Calculated properties

At the HSE06 + one-dimensional multiphonon theory level, Cr on Mg's site in MgO in Fm-3m (net spin 2 μB at charge +2 and 3 μB at charge +1) (remark: other routes probably dominate; such values missed their lab check badly, and real capture can be far faster) shows a direct NMP hole capture cross section, 300 K, charge state +1 of 2.6e-23 cm², a direct NMP hole capture cross section, 150 K, charge state +1 of 3e-24 cm², a direct NMP hole capture cross section, 450 K, charge state +1 of 7.9e-23 cm², a nonradiative hole capture coefficient at 300 K, direct multiphonon emission, for a centre initially in charge state +1 of 2e-16 cm³/s and a thermal activation energy of σ_p near 300 K, hole capture by the defect in charge state +1 of 0.07 eV.

At the r2SCAN on HSE06 geometries level, Zn substituting for Ge in rutile germanium dioxide in P4_2/mnm, tetragonal (charge 0, spin 1, about Cs symmetry, nucleus: O with 2 Ge at 1.82 to 1.87 Å and 1 Zn at 1.94 Å, 2.52 Å from the atom with the most spin) (remark: in a test radical the isotropic part was over 25% off the all-electron value) shows a ¹⁷O isotropic hyperfine coupling constant of -19.3 MHz and an axial component of the ¹⁷O hyperfine tensor, (A∥ − A_iso)/2 of -10.4 MHz.

At the r2SCAN level, an O atom (bonded to 4 In at 2.15 to 2.34 Å) in amorphous In2O3 (defect-free, quenched sample 6) (remark: such values missed their lab check; a learned potential made the glass) shows a C_Q(¹⁷O) of 3.51 MHz and an asymmetry parameter η of the electric field gradient tensor of 0.30.

At the r2SCAN level, the 12 Zn atoms in amorphous In-Zn oxide (In:Zn = 5:1) (defect-free, quenched sample 4) (remark: such values missed their lab check; a learned potential made the glass) shows an all-site mean magnitude of C_Q (eQV_zz/h) for ⁶⁷Zn of 23.3 MHz, a ⟨abs(C_Q)⟩ of ⁶⁷Zn over the 8 sites with 4 Zn–O bonds each of 25.5 MHz and a ⟨abs(C_Q)⟩ of ⁶⁷Zn over the 4 sites with 5 Zn–O bonds each of 18.9 MHz.

At the G0W0@ωB97X-D3(BJ)//ωB97X-D3(BJ) level, gaseous SiOBr (name: bromooxosilicon) (remark: not checked against measurements) shows a binding energy of occupied level 7 counted down from the HOMO, degenerate levels counted once of 13.0 eV, a binding energy of occupied level 8 counted down from the HOMO, degenerate levels counted once of 13.8 eV, a binding energy of occupied level 9 counted down from the HOMO, degenerate levels counted once of 15.9 eV, a binding energy of occupied level 10 counted down from the HOMO, degenerate levels counted once of 16.6 eV, a binding energy of occupied level 11 counted down from the HOMO, degenerate levels counted once of 25.3 eV and a binding energy of occupied level 12 counted down from the HOMO, degenerate levels counted once of 28.8 eV.

According to r2SCAN+rVV10, a PtSSe (Se-Pt-S from the bottom) on SnS2 bilayer in AbC CbA stacking (stacking order: bottom → top, anions: uppercase, in-plane lattices: strained to match) (remark: not checked against measurements) has a stacking energy with respect to AbC AcB of 75.53 meV per unit cell, a vertical separation between the closest atomic planes of neighboring layers of 3.789 angstrom and an electrostatic potential difference (vacuum above minus vacuum below) of -768.4 mV.

At the HSE06 level, interstitial H near the interface of SiO2 on relaxed Si0.25Ge0.75(001) (in Si0.25Ge0.75, 0.6 Å from interface 2, bonds to 2 Si in charge state +1, to 1 Si in charge state -1) (remark: one site in one model; one charge is only metastable; its rebonding leaves an atom further out short of a bond; this method missed its lab check) shows an energy of the 0/-1 transition level relative to the valence-band edge of Si0.25Ge0.75 of -0.04 eV, a (0/-1) charge transition level below the CBM of Si0.25Ge0.75 of 0.87 eV, a 0/-1 trap level above the valence band edge of amorphous SiO2 of 4.34 eV and an E_C − E_t (0/-1, a-SiO2) of 3.13 eV.

According to CCSD(T)//ωB97X-D3(BJ), the gas-phase dissociative electron attachment e⁻ + Ti(iPr)Cl3 → TiCl3 + iPr⁻ (remark: not checked against measurements; some of this molecule's thresholds have a large triples correction) has a minimum energy thermochemically required for the reaction at 0 K of 2.50 eV.

According to PBEsol on HSE06 geometries, As on Si's site next to Mg on Si's site in 4H-SiC in P63mc (4H polytype, charge +1, spin 1, on the hexagonal site of Si and the quasi-cubic site of Si, about Cs symmetry, nucleus: Si with 4 C at 1.86 to 1.90 Å, 1.86 Å from the atom with the most spin) has a site spin magnetisation (Voronoi-cell integration) of 0.008 electrons.

At the HSE06 level, Y substituting for Al next to a native O interstitial in α-alumina in R-3c, rhombohedral (charge -1, spin 1/2, about C1 symmetry, nucleus: O with 4 Al at 1.85 to 1.98 Å, 2.23 Å from the atom with the most spin) (remark: this charge is never the stable one) shows a N_p↑ − N_p↓ in the atom's PAW sphere of 0.027 electrons.

According to RPBE on r2SCAN+rVV10 geometries, a shorted capacitor of tetragonal (P4mm) BaTiO3 (001) between Ru(0001) electrodes (11 cation planes thick, ending in BaO, hcp Ru strained to fit the film, single domain) (remark: the same calculation in HSE06 missed its lab check; an interface reacted) has an electron barrier Φ_e at the interface with negative bound polarization charge of 0.50 eV, an electron injection barrier at the electrode to which the polarization points of 0.60 eV, a Φ_p (P pointing away from the interface) of 1.41 eV and a hole Schottky barrier height with polarization pointing toward the interface of 1.31 eV.

At the HSE06 level, N substituting for O next to N substituting for O in HfSiO4 (hafnium silicate) in I4_1/amd, tetragonal (charge +1, spin 1/2, about C1 symmetry, nucleus: Si with 3 O at 1.60 to 1.61 Å and 1 N at 1.78 Å, 1.78 Å from the atom with the most spin) (remark: a lower, rearranged state exists) shows a site spin magnetisation (Voronoi-cell integration) of 0.010 electrons, a N_s↑ − N_s↓ in the atom's PAW sphere of -0.003 electrons, a N_p↑ − N_p↓ in the atom's PAW sphere of -0.004 electrons and a d-projected spin magnetization within the atom's PAW sphere of 0.005 electrons.

At the r2SCAN level, an O atom (bonded to 3 In and 1 Ga at 2.02 to 2.64 Å) in amorphous In-Ga-O with In:Ga = 3:1 (defect-free, melt-quenched sample 5) (remark: such values missed their lab check; a learned potential made the glass) shows a C_Q(¹⁷O) of 2.63 MHz and an asymmetry parameter η of the electric field gradient tensor of 0.71.

At the r2SCAN level, ZnO with 4.17% cation-site Al doping compensated by 2.08% cation-site vacancies in the layered-hexagonal (h-BN-type) phase, layers held planar (fully relaxed, single Zn45Al2O48 SQS) (remark: not checked against measurements) shows an energy relative to the wurtzite phase of 104.4 meV per formula unit.

At the r2SCAN level, an O atom (bonded to 3 Ga; 3.73 Å from the defect) at an O vacancy holding one H (charge -1; as H on metal; the missing O was bonded to 1 In, 1 Ga and 1 Zn; nearest metals Zn at 2.2 Å, Ga at 2.2 Å, In at 2.5 Å, Ga at 2.8 Å and Zn at 3.1 Å) in In-Ga-Zn oxide (amorphous, 1:4:1 metal atomic ratio) (remark: such values missed their lab check; a learned potential made the glass; it may ionize in a larger cell; metals trap two of the electrons, and in HSE06 such forms are almost never as stable as charge +1) shows a C_Q(¹⁷O) of 4.27 MHz and an asymmetry parameter η of the electric field gradient tensor of 0.63.

At the harmonic transition-state theory on optB88-vdW//rev-vdW-DF2 level, the reaction Ir(EtCp)(chd)* → Ir(chd)* + (EtCp)* on Ir(111) precovered with 5.6 CO per nm² (1.61 nm² cell, chd: 1,3-cyclohexadiene) (remark: the same calculation in rev-vdW-DF2 missed its lab check on clean surfaces' barriers; any barrier to entering the layer is left out; DFT didn't follow the whole path; the saddle is mainly another motion than the bond's breaking; may be too fast, as any rise to the separated fragments isn't counted) shows a common logarithm of the reaction probability per surface collision from the gas phase at 300 °C, layer blocking not included of -1.2.